First-principles data

r²SCANh predicts that ordered Sn0.25Ge0.75 [No. 186] ((0001) in-plane biaxial strain of -1%) (remark: doubtful: the step to a band edge, which was taken from another method's bands, may not hold here) has a calculated E_gap of 0.00 eV.